Calculated properties

According to r2SCAN, HgGa4P4Se (space group R3m, No. 160) (+1.5% biaxial strain in the (0001) plane) has an energy relative to the unstrained structure of 5.012 meV per atom and an avg. in-plane stress (+ = tension) of 2.395 GPa.